{"formula": "α-aluminum(III) oxide", "sg": "R-3c", "case": "point defect Cu_{Al}, charge +1, spin 1/2, about C1 symmetry, nucleus: O with 3 Al at 1.85 to 1.97 Å and 1 Cu at 1.94 Å, 1.94 Å from the atom with the most spin", "xc": "HSE06 hybrid DFT", "a_iso(¹⁷O) [MHz]": -44.2, "¹⁷O dipolar hyperfine coupling T (A∥ = a_iso + 2T) [MHz]": -27.3, "¹⁷O quadrupole coupling constant [MHz]": -5.29, "η_EFG": 0.60, "atomic spin population (Voronoi partitioning) [electrons]": 0.155, "l = 0 projected spin population in the atom's PAW sphere [electrons]": 0.006}